Computed values

* Hf-Zr-Mn-Sn compound Hf3Zr3MnSn2 in P-62m, No. 189: MACE-MPA-0 (machine-learned potential) formation energy -0.38 eV/atom
* Al6CoNi6Pt2Ru in Imm2, No. 44: rSCAN (remark: doubtful: it includes the strain energy of another functional's geometry) formation energy -0.53 eV/atom
* GeN2Sr6 in C2/m, No. 12: HSE06 hybrid DFT (remark: doubtful: it includes the strain energy of another functional's geometry) formation energy -0.43 eV/atom
* calcium zinc germanide CaZnGe in P-6m2, No. 187: DFT-LDA (remark: doubtful: it includes the strain energy of another functional's geometry) formation energy -0.55 eV/atom